Computed values

rev-vdW-DF2 gives the reaction NH* → H* + N* on Al/Ni-terminated NiAl(110) precovered with 7.5 Al(CH3) per nm² (surface cell area 0.94 nm²) (remark: the barrier may be too high, as the path starts above the reactants' lowest state; the surface itself rearranges; the layer rearranges into a higher form than its reference, and a lower one may exist) a N–H distance in the transition state, breaking bond of 1.62 Å, a transition-state imaginary-mode wavenumber with immobile slab atoms, sign dropped of 1023 1/cm, a net Bader charge of the adsorbate at the transition state of -1.67 e and a zero-point energy correction to the forward activation energy of -0.18 eV. r2SCAN+rVV10 gives a top Al atom (originally bonded to 3 F and 3 O) carrying 2 OCH3 (the surface has 2 F fewer) on fluorinated α-Al2O3(0001), with 10.2 F per nm² (in a rebuilt form of the surface, 1.37 nm² cell) (remark: the surface has many rebuilt forms, and lower ones may exist) an outward displacement Δz of the aluminum atom of 0.06 Å. r2SCAN+rVV10//rev-vdW-DF2 predicts that the surface reaction SiHI3(a) → SiHI2(a) + I(a) on the Si termination of HfSi(210) (unit cell axes b < c < a) (remark: the same calculation in rev-vdW-DF2 missed its lab check; an adsorbate has partly split; it probably has a faster way to split; further bonds break past the saddle) has an activation energy from the adsorbed reactant of 0.07 eV. rev-vdW-DF2 predicts that atomic C on a single PtSe2 sheet (1T polytype, isolated adatom) (remark: not checked against measurements; the adatom is metastable, as it's lower once it enters or rearranges the surface) has an energy of adsorption from the free atom (negative for stable adsorption) of -3.612 eV. LAK ΔSCF on r2SCAN geometries gives an In atom (neighbours O at 2.16, 2.22, 2.27, 2.32 and 2.49 Å; H at 1.78 Å; nearest metal Zn at 3.15 Å; 1.78 Å from the defect) at two interstitial H from a split H2 (charge 0; as one H on metal and a hydroxyl; the metals nearest to either H are In at 1.8 Å, In at 2.6 Å, In at 2.6 Å, In at 2.6 Å and In at 2.7 Å) in amorphous In-Ga-Zn-O (In:Ga:Zn = 4:1:1) (remark: not checked against measurements; a learned potential made the glass) a core-electron binding energy shift ΔCEBE of In 3d from the In mean in the defect-free film of 0.09 eV. HSE06 on r2SCAN+rVV10 geometries gives Ce-doped rocksalt ZnO with Ce on 2.08% of cation sites and charge-compensating cation vacancies on 2.08% (fully relaxed, single Zn46CeO48 SQS) (remark: this method missed its lab check) a computed energy band gap (counting any defect levels) of 2.86 eV. r2SCAN+rVV10 predicts that the etch step COF2(g) → COF (on 1 O) + F (on 1 Ge) (COF2 breaking its C-F bond) on clean rutile GeO2(110) surface (1.07 nm² surface cell) (remark: sensitive to the slab's thickness; charges from the smooth valence density) has a Bader charge of the reacting Ge atom at the transition state of 2.56 e, a Bader charge of the reacting O atom at the transition state of -1.18 e, a Bader charge of the reacting C atom at the transition state of 2.30 e and a Bader charge of the reacting F atom at the transition state of -0.62 e. HSE06 on r2SCAN geometries predicts that a Zn atom (bonded to 3 O; to 4 O without the defect; 2.94 Å from the defect) at interstitial H (charge -1; as H on metal; nearest metals Zn at 1.7 Å, In at 1.9 Å, Zn at 2.9 Å, Zn at 3.4 Å and Ga at 3.5 Å) in amorphous In-Ga-Zn-O (In:Ga:Zn = 2:1:3) (remark: such values missed their lab check; a learned potential made the glass; usually not the lowest form at this charge; includes a lasting rearrangement of the glass) has an electric quadrupole interaction constant C_Q(⁶⁷Zn) of 54.8 MHz. RPBE gives diffusion of the pair of substitutional P and a vacancy on Co sites in bulk fluorite CoSi2 (remark: not checked against measurements; a path might leave an antisite behind) an activation energy for migration of 1.94 eV. collision-limit rate theory on ωB97M-V//ωB97X-D3(BJ) gives the gas-phase ligand exchange Co(tmeda)Cl2 + Al(CH3)3 → Co(tmeda)(CH3)Cl + Al(CH3)2Cl (tmeda: tetramethylethylenediamine) (remark: not checked against measurements; no saddle was found, and the real rate may be far lower) a log10 per-collision reaction probability (upper bound, 100 °C, high-pressure limit) of -3.4, a log10 per-collision reaction probability (upper bound, 200 °C, high-pressure limit) of -2.5, a log10 per-collision reaction probability (upper bound, 300 °C, high-pressure limit) of -1.9 and a log10 per-collision reaction probability (upper bound, 400 °C, high-pressure limit) of -1.5. DD-r2SCAN predicts that the H-Y pair (H_i–Y_Hf) in ordered Hf0.5Zr0.5O2 [No. 7] (ordered alloy, ground-state structure in each charge state) (remark: not checked against measurements) has a relaxation volume at charge +1, Fermi level at the top of the valence band of 9.0 Å3 and a relaxation volume of the defect with charge +1, electron chemical potential at the CBM of 11.2 Å3. HSE06 on r2SCAN geometries predicts that an O atom (bonded to 3 In; 3.18 Å from the defect) at an O vacancy (charge 0; the missing O was bonded to 4 In; nearest metals In at 1.8 Å, In at 1.9 Å, In at 2.2 Å, In at 2.9 Å and In at 3.5 Å) in am-In2O3 (remark: such values missed their lab check; a learned potential made the glass; it may ionize in a larger cell) has a ¹⁷O NMR quadrupolar coupling parameter C_Q of 5.82 MHz. ωB97M-V//r2SCAN+rVV10 gives the etch step Br2(g) → Br (on 1 O) + Br (on 1 Ti) (Br2 breaking its Br-Br bond) on bare tetragonal SrTiO3(001), TiO2-ended (1.21 nm² cell) (remark: not checked against measurements) an initial-state adsorption energy E_ads (negative values indicate binding) of -0.47 eV and a reaction energy referenced to the separated reactants of -0.84 eV. r2SCAN on HSE06 geometries gives an In-on-P antisite (InP) in cubic InP [No. 216] (charge 0, spin 1, about C3v symmetry, nucleus: In with 4 P at 2.55 to 2.56 Å, 6.48 Å from the atom with the most spin, mean of 6 alike) a spin-up minus spin-down electron count in the atom's Voronoi cell of 0.014 electrons. r2SCAN+rVV10 predicts that the band of the symmetric Si-C stretch of CH3 bonded to Si (mixed with the symmetric Si-O stretch of O bonded to two Si; one mode per cell) at the reacting site before the step O-SiMe3* + SiH(NMe2)3 → O-SiH(NMe2)2* + SiMe3(NMe2) (earlier: SiMe3(NMe2) binds at O-H and loses NMe2 as HNMe2) on OH-terminated α-cristobalite SiO2(101) with 4.9 single Si-OH groups per nm² (cell area 1.6 nm²) (remark: less sure, as it couples to atoms that were held) has a participation of the named motion in the band of 72 %. r²SCAN predicts that the Ge-B pair (GeSi–BC) in 4H-SiC (4H polytype, charge -1, on the C site with 4 Si at 1.89 Å and the Si site with 4 C at 1.89 to 1.90 Å, atom: Ge with 1 B at 1.95 Å and 3 C at 1.97 to 1.98 Å, part of the defect) has a ground-state partial charge on germanium from Bader analysis of 1.13 e.